Computed values

La-Pt-Ni compound La3Pt3Ni in Imm2, (100) face, 4.0-Å-thick slab; DFT (r2SCAN); mean distance to the nearest neighbour: 2.710 Å; distance between the film's outermost nuclei: 3.035 Å; shortest distance between two atoms: 2.559 Å
BaMnFeP2 in I-4m2, (100) surface, 7.6 Å film; DFT (r2SCAN); mean distance to the nearest neighbour: 2.424 Å; distance between the film's outermost nuclei: 6.041 Å; shortest distance between two atoms: 2.165 Å
W-Ru-Ni compound W2RuNi in I4/mmm, (100) face, 7.6-Å-thick slab; DFT (r2SCAN); mean distance to the nearest neighbour: 2.595 Å; distance between the film's outermost nuclei: 5.608 Å; shortest distance between two atoms: 2.576 Å
LiFeN (lithium iron nitride) in Pmn21, (100) face, 4.3-Å-thick slab; DFT-PBEsol (remark: doubtful); mean distance to the nearest neighbour: 1.826 Å; distance between the film's outermost nuclei: 3.173 Å; shortest distance between two atoms: 1.762 Å
LaAlSi2 (lanthanum aluminum silicide) in P-3m1, (11-20) face, 8.3-Å-thick slab; DFT (r2SCAN); mean distance to the nearest neighbour: 2.595 Å; distance between the film's outermost nuclei: 6.570 Å; shortest distance between two atoms: 2.374 Å
LaRuGe (lanthanum ruthenium germanide) in P4/nmm, (100) face, 4.3-Å-thick slab; DFT (r2SCAN); mean distance to the nearest neighbour: 2.507 Å; distance between the film's outermost nuclei: 2.272 Å; shortest distance between two atoms: 2.475 Å
Mn3P (manganese phosphide) in I-4, (100) face, 8.8-Å-thick slab; DFT-PBEsol (remark: doubtful); mean distance to the nearest neighbour: 2.235 Å; distance between the film's outermost nuclei: 8.633 Å; shortest distance between two atoms: 2.207 Å
CaNiAsN in P4/nmm, (100) surface, 7.3 Å film; DFT (r2SCAN); mean distance to the nearest neighbour: 2.045 Å; distance between the film's outermost nuclei: 5.848 Å; shortest distance between two atoms: 1.761 Å
Pt-Ni compound Pt3Ni5 in P4/mmm, (110) face, 7.5-Å-thick slab; DFT-PBEsol; mean distance to the nearest neighbour: 2.457 Å; distance between the film's outermost nuclei: 5.644 Å; shortest distance between two atoms: 2.355 Å
InSn3 in I4/mmm, (100) surface, 9.3 Å film; DFT-PBEsol; mean distance to the nearest neighbour: 3.209 Å; distance between the film's outermost nuclei: 7.496 Å; shortest distance between two atoms: 3.186 Å
Hf-Au-Al compound HfAuAl in P-62m, (10-10) face, 11.7-Å-thick slab; DFT (r2SCAN); mean distance to the nearest neighbour: 2.653 Å; distance between the film's outermost nuclei: 10.23 Å; shortest distance between two atoms: 2.568 Å
SrScAs (strontium scandium arsenide) in P4/nmm, (100) face, 19.1-Å-thick slab; DFT (r2SCAN); mean distance to the nearest neighbour: 2.901 Å; distance between the film's outermost nuclei: 17.57 Å; shortest distance between two atoms: 2.640 Å
Fe11Si (iron silicide) in Cmmm, (010) face, 11.8-Å-thick slab; DFT-PBEsol; mean distance to the nearest neighbour: 2.387 Å; distance between the film's outermost nuclei: 9.854 Å; shortest distance between two atoms: 2.336 Å
Fe2GeO5 (010) in Cmcm, 9.8-Å-thick slab; DFT (r2SCAN); mean distance to the nearest neighbour: 1.869 Å; distance between the film's outermost nuclei: 8.807 Å; shortest distance between two atoms: 1.775 Å
Ta-Pd compound Ta2Pd in Fmmm, (110) face, 13.8-Å-thick slab; DFT (r2SCAN); mean distance to the nearest neighbour: 2.724 Å; distance between the film's outermost nuclei: 12.41 Å; shortest distance between two atoms: 2.630 Å
Zr-Co-Al-Sn compound Zr3CoAl3Sn2 in P-62m, (10-10) face, 12.1-Å-thick slab; DFT (r2SCAN); mean distance to the nearest neighbour: 2.607 Å; distance between the film's outermost nuclei: 10.46 Å; shortest distance between two atoms: 2.466 Å
Mg-Ce compound MgCe in Pm-3m, (110) face, 16.0-Å-thick slab; DFT-PBEsol; mean distance to the nearest neighbour: 3.200 Å; distance between the film's outermost nuclei: 14.31 Å; shortest distance between two atoms: 3.149 Å
Mg3La4Ge (magnesium lanthanum germanide) in P4/mmm, (110) face, 13.9-Å-thick slab; DFT (r2SCAN); mean distance to the nearest neighbour: 3.260 Å; distance between the film's outermost nuclei: 11.39 Å; shortest distance between two atoms: 2.992 Å
Ba3Pd2Ge4 (barium palladium germanide) in C2/m, (110) face, 4.0-Å-thick slab; DFT (r2SCAN); mean distance to the nearest neighbour: 2.627 Å; distance between the film's outermost nuclei: 2.811 Å; shortest distance between two atoms: 2.300 Å
CaIrO3 in Pnma, (001) surface, 10.5 Å film; DFT (r2SCAN); mean distance to the nearest neighbour: 2.035 Å; distance between the film's outermost nuclei: 9.894 Å; shortest distance between two atoms: 1.903 Å
ScCuO2 (scandium copper oxide), thin (11-20)-oriented layer, roughly 10 Å in thickness, outermost Sc sites occupied by Al; DFT-PBEsol; mean distance to the nearest neighbour: 1.856 Å; height between the outermost atoms: 7.809 Å; distance from a replaced site to the nearest atom of the rest of the film: 1.788 Å
Y-Co-Sn compound YCo4Sn6 in I-42m, (001) face, 13.9-Å-thick slab; DFT-PBEsol; mean distance to the nearest neighbour: 2.560 Å; distance between the film's outermost nuclei: 13.53 Å; shortest distance between two atoms: 2.433 Å
TaMo6 in R-3m, (0001) surface, 19.1 Å film; DFT (r2SCAN); mean distance to the nearest neighbour: 2.673 Å; distance between the film's outermost nuclei: 17.87 Å; shortest distance between two atoms: 2.526 Å
Ba2Si (barium silicide) in Pnma, (010) face, 7.9-Å-thick slab; DFT (r2SCAN); mean distance to the nearest neighbour: 3.204 Å; distance between the film's outermost nuclei: 7.062 Å; shortest distance between two atoms: 3.143 Å
Au-In-Sn compound Au8InSn2 in C2/m, (100) face, 14.7-Å-thick slab; DFT-PBEsol; mean distance to the nearest neighbour: 2.847 Å; distance between the film's outermost nuclei: 13.62 Å; shortest distance between two atoms: 2.781 Å
SrN (strontium nitride) in C2/m, (001) face, 6.6-Å-thick slab; DFT (r2SCAN); mean distance to the nearest neighbour: 2.154 Å; distance between the film's outermost nuclei: 4.997 Å; shortest distance between two atoms: 1.216 Å
Zr2VC in P63/mmc, (11-20) surface, 8.0 Å film; DFT (r2SCAN) (remark: doubtful); mean distance to the nearest neighbour: 2.264 Å; distance between the film's outermost nuclei: 6.581 Å; shortest distance between two atoms: 2.132 Å
Sr5Se4Te (100) in I4/m, 14.9-Å-thick slab; hybrid DFT (HSE06); mean distance to the nearest neighbour: 3.069 Å; distance between the film's outermost nuclei: 13.99 Å; shortest distance between two atoms: 2.963 Å
Sc2BiSbO8 (010) in Cmmm, 3.5-Å-thick slab; hybrid DFT (HSE06); mean distance to the nearest neighbour: 2.022 Å; distance between the film's outermost nuclei: 2.593 Å; shortest distance between two atoms: 2.003 Å
LaPdGeP in P4/nmm, (100) surface, 12.5 Å film; DFT (r2SCAN); mean distance to the nearest neighbour: 2.504 Å; distance between the film's outermost nuclei: 10.99 Å; shortest distance between two atoms: 2.296 Å
Hf-Nb-Al compound Hf2NbAl in Cmcm, (010) face, 9.9-Å-thick slab; DFT (r2SCAN); mean distance to the nearest neighbour: 2.863 Å; distance between the film's outermost nuclei: 7.802 Å; shortest distance between two atoms: 2.820 Å
Sr-Au-Zn compound SrAu5Zn, thin (100)-oriented layer, roughly 11 Å in thickness, outermost Au sites occupied by Ag; DFT-PBEsol; mean distance to the nearest neighbour: 2.773 Å; height between the outermost atoms: 9.815 Å; distance from a replaced site to the nearest atom of the rest of the film: 2.751 Å